{"formula": "excess Pt atom in non-crystalline Al2O3", "case": "q = 0, ensemble mean over amorphous models, lowest-energy site in each", "xc": "r²SCAN+rVV10 on r²SCAN geometries", "remark": "not checked against measurements; a learned potential made the glass", "solution energy (against bulk Pt) [eV]": 2.47, "solution energy (against a free Pt atom) [eV]": -3.64}
{"formula": "TaN", "sg": "#189", "case": "Ga interstitial defect", "xc": "optB86b-vdW on r²SCAN geometries", "remark": "not checked against measurements; may not be converged with the cell's size; it pushes an atom of N off its site", "solution energy (against bulk Ga) [eV]": 7.66}
{"formula": "an extra Au atom in amorphous La2O3", "case": "charge -1, Fermi level at mid-gap, mean over cells' lowest sites", "xc": "HSE06 on r²SCAN geometries", "remark": "not checked against measurements; a learned potential made the glass; the glass settled further in some cells", "solution energy (against a free Au atom) [eV]": -1.35}
{"formula": "amorphous TiSi2O6", "case": "one CO molecule, at one cell's lowest site, centred 2.62 Å from the nearest atom of the undisturbed glass, closest contact C to Ti 2.60 Å", "xc": "r²SCAN+rVV10", "remark": "not checked against measurements; a learned potential made the glass; bonds of the glass change; counted from a lower form of the glass", "solution energy (from the free gas, negative if bound) [eV]": -0.33, "zero-point correction to the solution energy [eV]": 0.05}
{"formula": "Pd2Si", "sg": "#189", "case": "Cu on the Pd site, lowest-energy inequivalent site, rich limits bounded by the elemental phases or spontaneous vacancy formation, competing compounds not considered", "xc": "RPBE on r²SCAN geometries", "remark": "not checked against measurements", "solution energy (Pd-rich, Cu from bulk Cu) [eV]": 0.83, "solution energy (Si-rich, Cu from bulk Cu) [eV]": -0.17}
{"formula": "excess Mn atom in non-crystalline HfSiO4", "case": "charge state +3, E_F at midgap, averaged over the lowest-energy site of each cell", "xc": "PBEsol on r²SCAN geometries", "remark": "not checked against measurements; a learned potential made the glass", "solution energy (against bulk Mn) [eV]": 1.54, "solution energy (against a free Mn atom) [eV]": -3.01}
{"formula": "ZrN", "sg": "#225", "case": "V_N–Ar complex, Ar with 6 Zr and 12 N neighbors, including vacancy formation, chemical potentials from gaseous Ar and pure N", "xc": "r2SCAN meta-GGA", "remark": "not checked against measurements", "solution energy (without zero-point energy) [eV]": 11.68, "solution energy (with zero-point energy) [eV]": 11.73}
{"formula": "Ni3Al", "sg": "Pm-3m", "case": "I trapped at a vacancy of Ni, I next to 11 Ni and 1 Al, one Al atom moved from its own site to a site of Ni, including the vacancy's formation, I taken from HI with release of H2, removed Ni referred to the pure element", "xc": "PBEsol on rescaled r²SCAN geometries", "remark": "not checked against measurements; run without spin, though r2SCAN would give the crystal moments", "solution energy (without zero-point energy) [eV]": 2.47, "solution energy (with zero-point energy from r2SCAN) [eV]": 2.49}
{"formula": "Ni3Si", "sg": "#221", "case": "V_Si–Br complex, Br neighboring 12 Ni, incl. Si vacancy formation, μ_Br from HBr with H2 as product, μ_Si from pure Si", "xc": "r²SCAN+rVV10 on rescaled r²SCAN geometries", "remark": "not checked against measurements", "solution energy (without zero-point energy) [eV]": 5.24, "solution energy (with zero-point energy from r2SCAN) [eV]": 5.24}
{"formula": "amorphous GeO2", "case": "one H2O molecule, at one cell's lowest site, centred 2.5 Å from the nearest atom of the undisturbed glass, closest contact H to O 2.04 Å", "xc": "r²SCAN+rVV10", "remark": "not checked against measurements; a learned potential made the glass", "solution energy (from the free gas, negative if bound) [eV]": -1.37, "zero-point correction to the solution energy [eV]": 0.12}
{"formula": "V2AlC", "sg": "P63/mmc", "case": "B trapped at a vacancy of V, B next to 3 C, including the vacancy's formation, B taken from α-rhombohedral B, removed V referred to the pure element", "xc": "PBEsol on rescaled r²SCAN geometries", "remark": "not checked against measurements", "solution energy (without zero-point energy) [eV]": 3.58}
{"formula": "Nb2N", "sg": "P-31m", "case": "Ir on Nb's site", "xc": "optB86b-vdW on r²SCAN geometries", "remark": "not checked against measurements", "solution energy (against bulk Ir and bulk Nb) [eV]": 2.64}
{"formula": "TiRu", "sg": "#221", "case": "V_Ti–F complex, F coordinated by 1 Ru and 4 Ti, one Ru displaced from its own site onto the Ti sublattice, vacancy formation energy included, F referenced to F2 gas and removed Ti to elemental Ti", "xc": "PBEsol on rescaled r²SCAN geometries", "remark": "not checked against measurements", "solution energy (without zero-point energy) [eV]": 2.20, "solution energy (with zero-point energy from r2SCAN) [eV]": 2.22}
{"formula": "TaSi2", "sg": "#180", "case": "Sc on the Ta site", "xc": "RPBE on r²SCAN geometries", "remark": "not checked against measurements", "solution energy (against bulk Sc and bulk Ta) [eV]": 0.16}
{"formula": "Al2Pt", "sg": "#225", "case": "F interstitial defect, lowest-energy site, F coordinated by 2 Al, host Pt atoms relaxed off their lattice sites, F2(g) reference", "xc": "PBEsol on rescaled r²SCAN geometries", "remark": "not checked against measurements; the lowest interstitial has a host atom off its site, which may take a high barrier to reach; in the undisturbed crystal it would dissolve less, bind to vacancies more strongly and perhaps move faster", "solution energy (without zero-point energy) [eV]": -2.19, "solution energy (with zero-point energy from r2SCAN) [eV]": -2.18}
{"formula": "NiSi2", "sg": "#225", "case": "Co on the Ni site", "xc": "RPBE on r²SCAN geometries", "remark": "not checked against measurements", "solution energy (against bulk Co and bulk Ni) [eV]": -0.57}
{"formula": "MoP", "sg": "P-6m2", "case": "Bi on Mo's site, rich limits set by the pure elements or spontaneous vacancies, ignoring other compounds", "xc": "r2SCAN meta-GGA", "remark": "not checked against measurements", "solution energy (Mo-rich, Bi from bulk Bi) [eV]": 6.19, "solution energy (P-rich, Bi from bulk Bi) [eV]": 4.78}
{"formula": "W2C", "sg": "#162", "case": "Zn on the W site", "xc": "RPBE on r²SCAN geometries", "remark": "not checked against measurements", "solution energy (against bulk Zn and bulk W) [eV]": 1.28}
{"formula": "HfN", "sg": "#225", "case": "Bi on the N site, rich limits from the elemental reference phases or the onset of spontaneous vacancy formation, neglecting secondary compound phases", "xc": "PBEsol on r²SCAN geometries", "remark": "not checked against measurements", "solution energy (Hf-rich, Bi from bulk Bi) [eV]": 8.85, "solution energy (N-rich, Bi from bulk Bi) [eV]": 10.75}
{"formula": "Ta", "sg": "P42/mnm", "case": "C trapped at a vacancy, the lowest of the inequivalent Ta sites, C next to 7 Ta, host Ta displaced off the lattice sites, including the vacancy's formation, C taken from CH4 with release of H2", "xc": "RPBE on rescaled r²SCAN geometries", "remark": "not checked against measurements", "solution energy (without zero-point energy) [eV]": 3.32, "solution energy (with zero-point energy from r2SCAN) [eV]": 2.77}
{"formula": "AlMo3", "sg": "#223", "case": "Os on the Mo site", "xc": "r2SCAN meta-GGA", "remark": "not checked against measurements", "solution energy (against bulk Os and bulk Mo) [eV]": 0.22}
{"formula": "non-crystalline As2Se3", "case": "one H2 molecule, min.-energy site, 1 cell, d(center–nearest atom) = 2.9 Å in pristine glass, min. contact d(H···Se) = 2.87 Å", "xc": "r²SCAN+rVV10", "remark": "not checked against measurements; a learned potential made the glass", "solution energy (from the free gas, negative if bound) [eV]": -0.05, "zero-point correction to the solution energy [eV]": 0.07}
{"formula": "an extra W atom in amorphous HfO2", "case": "charge +2, Fermi level at mid-gap, mean over cells' lowest sites", "xc": "PBEsol on r²SCAN geometries", "remark": "not checked against measurements; a learned potential made the glass; this method may prefer other sites", "solution energy (against bulk W) [eV]": 2.44, "solution energy (against a free W atom) [eV]": -6.70}
{"formula": "TiSi", "sg": "#62", "case": "Be interstitial defect", "xc": "r2SCAN meta-GGA", "remark": "not checked against measurements", "solution energy (against bulk Be) [eV]": 2.04}
{"formula": "Ti5Si3", "sg": "P63/mcm", "case": "interstitial Br, most stable site, Br next to 6 Ti, Br taken from Br2 gas", "xc": "r²SCAN+rVV10 on rescaled r²SCAN geometries", "remark": "not checked against measurements", "solution energy (without zero-point energy) [eV]": -0.47, "solution energy (with zero-point energy from r2SCAN) [eV]": -0.43}
{"formula": "excess Ni atom in non-crystalline La2O3", "case": "charge state +2, E_F at midgap, averaged over the lowest-energy site of each cell", "xc": "r²SCAN+rVV10 on r²SCAN geometries", "remark": "not checked against measurements; a learned potential made the glass; the glass settled further in some cells", "solution energy (against bulk Ni) [eV]": 0.52, "solution energy (against a free Ni atom) [eV]": -4.32}
{"formula": "NbN", "sg": "#187", "case": "Fe interstitial defect", "xc": "PBEsol on r²SCAN geometries", "remark": "not checked against measurements", "solution energy (against bulk Fe) [eV]": 6.24}
{"formula": "Mo2C", "sg": "#60", "case": "Sn on the C site", "xc": "r2SCAN meta-GGA", "remark": "not checked against measurements", "solution energy (against bulk Sn and diamond) [eV]": 7.38}
{"formula": "excess Ni atom in non-crystalline La2Si2O7", "case": "charge state +3, E_F at midgap, averaged over the lowest-energy site of each cell", "xc": "HSE06 on r²SCAN geometries", "remark": "not checked against measurements; a learned potential made the glass; the glass settled further in some cells", "solution energy (against a free Ni atom) [eV]": -0.87}
{"formula": "IrO2", "sg": "#136", "case": "V_Ir–C complex, C with 3 O neighbors, incl. vacancy formation, μ_C from diamond, μ_Ir from pure Ir", "xc": "RPBE on rescaled r²SCAN geometries", "remark": "not checked against measurements", "solution energy (without zero-point energy) [eV]": 1.77}
{"formula": "Ni2Al3", "sg": "P-3m1", "case": "Rh on Ni's site, rich limits set by the pure elements or spontaneous vacancies, ignoring other compounds", "xc": "RPBE on r²SCAN geometries", "remark": "not checked against measurements", "solution energy (Ni-rich, Rh from bulk Rh) [eV]": -0.51, "solution energy (Al-rich, Rh from bulk Rh) [eV]": -1.99}
{"formula": "CoSi2", "sg": "Fm-3m", "case": "V on Si's site", "xc": "RPBE on r²SCAN geometries", "remark": "not checked against measurements", "solution energy (against bulk V and bulk Si) [eV]": 0.04}